Within RPBE, a MgScGaO$_{4}$(11$\bar{2}$0) slab (R3m, #160) (4.9 Å film) (remark: doubtful: it includes the strain energy of another functional's geometry) is found to have a surface energy γ of 1.08 J m-2.
a GaAlN$_{2}$(11$\bar{2}$0) slab (P3m1, #156) (9.4 Å film) was studied in DFT-PBEsol, where its surface energy γ equals 2.13 J m-2.
Within PET-MAD-S 1.6 (machine-learned potential), the (100) surface of GeSc2Te4 (I-4m2) (8.9 Å film) is found to have a surface energy γ of 0.26 J m-2.
a CaZn$_{2}$P$_{2}$(11$\bar{2}$0) slab (P$\bar{3}$m1, #164) (6.0 Å film) was studied in WC (remark: doubtful: it includes the strain energy of another functional's geometry), where its surface energy γ equals 0.91 J m-2.
a KInTe$_{2}$(101) slab (I4/mcm, #140) (8.5 Å film) was studied in AM05, where its surface energy γ equals 0.33 J m-2.
a WRuO$_{4}$(100) slab (Cmmm, #65) (10.1 Å film) was studied in DFT-PBEsol, where its surface energy γ equals 1.73 J m-2.
a CaBi$_{2}$(001) slab (Cmcm, #63) (4.5 Å film) was studied in DFT (r2SCAN), where its surface energy γ equals 0.47 J m-2.
a PbSn$_{4}$Se$_{5}$(100) slab (I4/mmm, #139) (4.3 Å film) was studied in DFT (r2SCAN) (remark: doubtful: it includes the strain energy of another functional's geometry), where its surface energy γ equals 0.17 J m-2.
Within DFT-PBE, a TiCu(11$\bar{2}$0) slab (P$\bar{6}$m2, #187) (5.4 Å film) is found to have a surface energy γ of 1.52 J m-2.
In experiments on Ag (Fm-3m), the mean surface energy is 1.14 J/m² (crystal-vapour). a face-centered cubic metallic silver(001) slab (8.0 Å film) was studied in DFT (r2SCAN) (remark: doubtful: it includes the strain energy of another functional's geometry), where its surface energy γ equals 0.97 J m-2.
a CrFeAs$_{2}$(010) slab (Pmc2$_{1}$, #26) (6.0 Å film) was studied in SevenNet-l3i5 (machine-learned potential), where its surface energy γ equals 1.90 J m-2.
The (11-20) surface of FeCoSi4 (R-3m) (3.8 Å film) was studied in PET-OMat-S (machine-learned potential), where its surface energy γ equals 1.55 J m-2.